Ra$_2$AsI (space group R-3m)
functional: rev-vdW-DF2
enthalpy of formation: -1.50 eV per atom

ScZrSnC (space group P-3m1)
functional: r²SCAN+SOC
enthalpy of formation: -0.88 eV per atom

CaLaPdCu (space group F-43m)
functional: DFT (r2SCAN)
enthalpy of formation: -0.43 eV per atom

NbLi$_3$S$_4$ (space group P-43m)
functional: DFT-LDA
remark: doubtful: it includes the strain energy of another functional's geometry
enthalpy of formation: -1.17 eV per atom

Mo$_2$N (space group R-3m)
functional: TPSS
enthalpy of formation: -0.26 eV per atom
experimental value: Mo2N (phase not stated): formation enthalpy = -19.5 kcal/mol (298.15 K, combustion calorimetry)

InTi$_2$S (space group R3m)
functional: hybrid DFT (HSE06)
remark: doubtful: it includes the strain energy of another functional's geometry
enthalpy of formation: -0.84 eV per atom

InVO4 (space group I41/amd)
functional: hybrid DFT (HSE06)
enthalpy of formation: -2.05 eV per atom

Zn$_2$HgTe$_3$ (space group Imm2)
functional: DFT (PBEsol)
enthalpy of formation: -0.31 eV per atom